Calculated properties

We ran RPBE on TiTaNbCo9 (P4mm) (remark: doubtful: it includes the strain energy of another functional's geometry) and found that its ΔHf is -0.13 eV atom⁻¹. When AlInO3 (R3c) is calculated with DFT (LDA), the calculated energy gap is 2.21 eV. When Hf2ZrGeO8 (P2/m) is calculated with DFT-r2SCAN, the average electron effective mass is 0.57 m₀. We ran DFT-PBEsol on WFeZn2 (P4/mmm) and found that its net magnetic moment μ is 0.65 μ_B/atom.